With DFT (r2SCAN), we obtain for NiRh2 (Cmcm) an E_form of 0.04 eV/atom.

Calculations on Ba2InPd3Sn4 (P-4m2, #115) with DFT (r2SCAN) yield a N(EF) with SOC of 0.43 per eV per atom.

With r2SCAN+rVV10, we obtain for C6H6ClO2PSn (P-1, #2) a stiffness coefficient c11 of 48.0 GPa, a stiffness coefficient c12 of 8.8 GPa, a stiffness coefficient c13 of 8.6 GPa, a stiffness coefficient c22 of 19.7 GPa, a stiffness coefficient c23 of 12.2 GPa and a stiffness coefficient c33 of 20.9 GPa.

Calculations on I4Tc (P2/c, #13) with r2SCAN+rVV10 yield a hole eff. mass (8° from ab-plane normal) of 1.7 mₑ, a hole mass along the b-axis of 4.0 mₑ and an effective mass of holes at 8° to the a-axis of 7.0 mₑ.

With DFT (r2SCAN), we obtain for Bi3Pd12Zr (P4/mmm, #123) a N(EF) of 0.71 per eV per atom.

Calculations on Mg2SrZn4 (I4/mmm, #139) with DFT (r2SCAN) yield an interband ε2 at 0.5 eV of 30, an interband ε2 at 0.75 eV of 46, an interband ε2 at 1 eV of 46, an interband ε2 at 1.25 eV of 53, an interband ε2 at 1.5 eV of 56 and an interband ε2 at 2 eV of 29.

With DFT (r2SCAN), we obtain for ScP5 (P21/m) a stiffness coefficient c11 of 137 GPa, a stiffness coefficient c12 of 32.0 GPa, a stiffness coefficient c13 of 26.3 GPa, a stiffness coefficient c22 of 187 GPa, a stiffness coefficient c23 of 32.2 GPa and a stiffness coefficient c33 of 159 GPa.

Calculations on HfMnNi6 (P4/mmm, #123) with DFT (r2SCAN) yield a Hf magnetic moment of -0.08 μB and a Mn magnetic moment of 3.71 μB.

Calculations on AlFeHfRu (F-43m, #216) with DFT (r2SCAN) yield an atomic volume of 14.7 Å3/atom.

With DFT (r2SCAN), we obtain for CuGaMo2O8 (C2/c, #15) a hydrostatic pressure coefficient of the energy gap of -1.1 meV/GPa, a calculated band-gap deformation potential dE_g/d ln V of 0.19 eV, a calculated derivative of the smallest direct gap with respect to ln V of -0.81 eV and an incompressibility K of 164 GPa.

With r2SCAN+rVV10, we obtain for Li2UTe3 (C2/m) a uranium 6d occupation number per atom of 2.5, a uranium 5f occupation number per atom of 3.0, a uranium 5f band centre (filled states only, Fermi level at zero) of -0.82 eV, a tellurium 5s occupation number per atom of 1.7, a tellurium 5s band centre (filled states only, Fermi level at zero) of -10.64 eV and a tellurium 5p occupation number per atom of 4.6.

With r2SCAN+rVV10 shifted to the HSE06 gap, we obtain for Br4InLiNa2 (Cmcm, #63) a refractive index na at 589 nm of 1.96, a refractive index nb at 589 nm of 1.96 and a c-axis refractive index at 589 nm of 1.93.

Calculations on C12H16O7 (P-1, #2) with r2SCAN+rVV10 yield a m*_DOS (electrons) of 8.6 mₑ, an effective density of states for electrons at T = 300 K of 6.3e+20 cm⁻³, an energy separation to the next conduction band of 0.05 eV, a density-of-states mass md* for holes of 17 mₑ, a NV (300 K) of 1.7e+21 cm⁻³ and a VB1–VB2 splitting of 0.15 eV.

Calculations on AgLaSc2 (P4mm, #99) with DFT (r2SCAN) yield a 450 nm reflectance of 54 %, a 550 nm reflectance of 60 %, a 633 nm reflectance of 62 % and a 650 nm reflectance of 62 %.

With DFT (r2SCAN), we obtain for Hf3P2 (Pnma, #62) a resistivity × MFP, worst axis of 32.6 ×10⁻¹⁶ Ω m².

Calculations on BaCu10P4 (C2/m, #12) with DFT (r2SCAN) yield an E_form of -0.28 eV/atom.